Relaxed structures from a DFT study of one impact of a neutral 50 eV Kr atom on fluorinated monoclinic HfO2(-111), with 18.3 F per nm²; incident along the normal, on a line that passes 1.14 Å from F 1.0 Å above the top and 1.30 Å from Hf 0.5 Å below the top

They can include metastable forms, forms that only their symmetry keeps from distorting, and reference structures, such as a clean host or a free molecule. Many lattices were held, and may come from another functional. Learned potentials proposed many of the starting structures, and made any amorphous part.

A slab after an impact (48 F, 36 Hf and 48 O atoms), relaxed in r2SCAN with the first 45 atoms held:
132
Lattice="11.8704 0 0 -4.9449 11.0328 0 0 0 24.8" pbc="T T F"
F 9.338 1.95 2.002
F 3.736 5.632 2
F -1.868 9.308 2
F 6.496 1.331 2.55
F 0.893 5.012 2.549
F 7.156 8.689 2.55
F 2.478 2.905 2.79
F 8.741 6.584 2.793
F 3.136 10.257 2.793
F -0.059 2.375 2.91
F 6.208 6.051 2.912
F 0.603 9.726 2.913
F 7.902 3.656 3.112
F 2.297 7.333 3.113
F -3.308 11.009 3.113
F 10.588 0.273 3.436
F 4.982 3.952 3.436
F -0.624 7.63 3.437
O 4.238 0.622 3.831
Hf 9.644 2.478 3.787
O -1.368 4.301 3.831
Hf 4.039 6.155 3.787
O 4.898 7.978 3.832
Hf -1.566 9.832 3.787
Hf 6.326 0.195 4.047
Hf 0.721 3.875 4.045
Hf 6.986 7.552 4.046
Hf 3.796 2.488 4.232
Hf -1.809 6.166 4.234
Hf 4.457 9.844 4.234
F 8.348 0.873 4.5
F 2.743 4.551 4.499
F -2.862 8.229 4.502
Hf 0.484 0.349 4.714
Hf 6.749 4.027 4.713
Hf 1.144 7.705 4.713
F 1.806 2.053 4.871
O 5.873 2.157 4.941
F 8.072 5.729 4.874
O 0.267 5.835 4.941
F 2.467 9.407 4.875
O 6.533 9.512 4.942
O -0.677 2.062 5.205
O 5.588 5.74 5.205
O -0.017 9.419 5.206
O 8.502 3.235 5.458
O 2.893 6.908 5.461
O -2.709 10.585 5.461
O 3.804 2.912 6.164
O -1.791 6.596 6.173
O 4.46 10.286 6.194
O 6.586 0.149 6.458
O 1.002 3.869 6.466
O 7.246 7.573 6.476
O 0.21 0.249 6.819
O 6.464 3.945 6.812
O 0.886 7.616 6.829
Hf 5.517 1.965 7.073
Hf -0.104 5.638 7.089
Hf 6.149 9.341 7.112
O 4.213 0.412 7.301
Hf -0.292 2.306 7.296
O -1.377 4.084 7.275
Hf 5.974 5.995 7.298
O 4.859 7.795 7.285
Hf 0.374 9.662 7.296
O 9.652 1.667 7.523
Hf 8.524 3.454 7.529
O 4.023 5.363 7.526
Hf 2.925 7.139 7.526
O -1.572 9.032 7.527
Hf -2.679 10.813 7.51
Hf 2.744 3.805 7.712
Hf -2.874 7.482 7.723
Hf 8.332 0.145 7.752
O 1.765 1.845 8.007
O 8.015 5.541 7.97
O 2.419 9.222 8.079
O 7.268 1.888 8.164
O 1.634 5.556 8.326
O -3.967 9.265 8.321
O 4.433 2.871 8.621
O -1.182 6.519 8.641
O 5.041 10.24 8.727
O -0.293 2.465 9.385
O 5.995 6.246 9.352
O 0.4 9.917 9.396
O 2.664 0.019 9.646
O 9.016 3.836 9.592
O 3.326 7.346 9.621
O 2.395 3.604 9.893
O -3.241 7.312 9.875
F 0.818 7.353 9.939
F 0.215 0.004 10.036
F 6.445 3.761 9.996
Hf 1.503 1.764 10.099
Hf 7.75 5.411 10.077
F 5.606 1.306 10.24
Hf 2.166 9.014 10.162
O 2.924 10.936 10.201
F -0.106 4.839 10.383
F 6.229 8.559 10.42
Hf 4.517 3.268 10.553
Hf -1.18 6.887 10.587
Hf 5.132 10.602 10.682
Hf 1.913 5.537 10.82
Hf -3.613 9.239 10.833
O -1.531 8.795 10.938
Hf 10.373 3.204 11.017
O 4.028 5.123 11.021
Hf -0.675 10.627 10.96
Hf 4.881 6.945 11.074
O 9.562 1.381 11.2
F 3.359 1.768 11.389
F -2.433 5.516 11.445
F 3.989 9.074 11.423
Hf 7.331 1.454 11.631
F 0.398 2.125 11.722
F 6.653 5.849 11.716
F 0.952 9.276 11.745
F 2.675 7.085 11.903
F 8.203 3.229 11.967
F 0.165 6.513 12.024
F -2.638 10.649 12.033
F 6.511 10.218 12.1
F 5.758 2.847 12.162
F 5.431 0.442 12.404
F 1.799 4.452 12.354
F 8.138 8.142 12.361
F -1.188 3.777 12.792
F 5.114 7.377 12.904
F 7.869 0.537 13.163

A slab after an impact (48 F, 36 Hf and 48 O atoms), relaxed in r2SCAN with the first 45 atoms held:
132
Lattice="11.8704 0 0 -4.9449 11.0328 0 0 0 24.8" pbc="T T F"
F 9.338 1.95 2.002
F 3.736 5.632 2
F -1.868 9.308 2
F 6.496 1.331 2.55
F 0.893 5.012 2.549
F 7.156 8.689 2.55
F 2.478 2.905 2.79
F 8.741 6.584 2.793
F 3.136 10.257 2.793
F -0.059 2.375 2.91
F 6.208 6.051 2.912
F 0.603 9.726 2.913
F 7.902 3.656 3.112
F 2.297 7.333 3.113
F -3.308 11.009 3.113
F 10.588 0.273 3.436
F 4.982 3.952 3.436
F -0.624 7.63 3.437
O 4.238 0.622 3.831
Hf 9.644 2.478 3.787
O -1.368 4.301 3.831
Hf 4.039 6.155 3.787
O 4.898 7.978 3.832
Hf -1.566 9.832 3.787
Hf 6.326 0.195 4.047
Hf 0.721 3.875 4.045
Hf 6.986 7.552 4.046
Hf 3.796 2.488 4.232
Hf -1.809 6.166 4.234
Hf 4.457 9.844 4.234
F 8.348 0.873 4.5
F 2.743 4.551 4.499
F -2.862 8.229 4.502
Hf 0.484 0.349 4.714
Hf 6.749 4.027 4.713
Hf 1.144 7.705 4.713
F 1.806 2.053 4.871
O 5.873 2.157 4.941
F 8.072 5.729 4.874
O 0.267 5.835 4.941
F 2.467 9.407 4.875
O 6.533 9.512 4.942
O -0.677 2.062 5.205
O 5.588 5.74 5.205
O -0.017 9.419 5.206
O 8.502 3.23 5.462
O 2.892 6.905 5.458
O -2.709 10.585 5.461
O 3.804 2.91 6.164
O -1.79 6.596 6.172
O 4.46 10.29 6.195
O 6.589 0.15 6.463
O 1.004 3.872 6.467
O 7.246 7.574 6.474
O 0.21 0.251 6.82
O 6.465 3.945 6.811
O 0.885 7.613 6.828
Hf 5.519 1.965 7.073
Hf -0.106 5.639 7.088
Hf 6.149 9.341 7.109
O 4.215 0.413 7.304
Hf -0.291 2.306 7.299
O -1.379 4.084 7.268
Hf 5.973 5.995 7.295
O 4.859 7.794 7.281
Hf 0.376 9.662 7.298
Hf 8.525 3.456 7.533
O 4.022 5.364 7.522
Hf 2.925 7.142 7.521
O -1.571 9.034 7.529
Hf -2.678 10.816 7.509
O 9.657 1.669 7.571
Hf 2.746 3.805 7.708
Hf -2.874 7.485 7.719
Hf 8.331 0.143 7.763
O 1.77 1.845 8.005
O 8.013 5.545 7.968
O 2.419 9.217 8.078
O 7.268 1.891 8.168
O 1.633 5.555 8.332
O -3.965 9.268 8.319
O 4.439 2.878 8.619
O -1.19 6.516 8.638
O 5.046 10.227 8.722
O -0.27 2.495 9.382
O 5.993 6.245 9.352
O 0.403 9.921 9.397
O 2.662 0.018 9.649
O 9.018 3.853 9.592
O 3.328 7.34 9.61
O 2.403 3.61 9.889
O -3.24 7.319 9.873
F 0.813 7.364 9.909
F 0.214 0.019 10.022
F 6.456 3.761 10.002
Hf 1.51 1.771 10.1
Hf 7.752 5.423 10.074
F 5.601 1.31 10.23
Hf 2.168 9.009 10.167
O 2.926 10.935 10.163
F -0.104 4.857 10.381
F 6.234 8.56 10.415
Hf 4.518 3.283 10.551
Hf -1.181 6.898 10.583
Hf 5.134 10.613 10.669
Hf 1.919 5.555 10.782
Hf -3.61 9.254 10.825
O -1.532 8.804 10.935
Hf 10.385 3.225 11.007
O 4.03 5.139 11.017
Hf -0.67 10.633 10.962
O 9.562 1.406 11.118
Hf 4.885 6.956 11.068
F 3.362 1.774 11.387
F -2.427 5.522 11.445
F 3.995 9.081 11.415
Hf 7.333 1.469 11.574
F 0.403 2.129 11.72
F 6.656 5.862 11.713
F 0.948 9.284 11.745
F 2.652 7.131 11.856
F 8.214 3.223 11.975
F 0.162 6.536 12.016
F -2.636 10.662 12.031
F 6.517 10.231 12.084
F 5.757 2.853 12.153
F 1.795 4.491 12.335
F 5.449 0.456 12.394
F 8.136 8.158 12.357
F -1.19 3.771 12.795
F 5.094 7.356 12.91
F 7.918 0.463 13.034
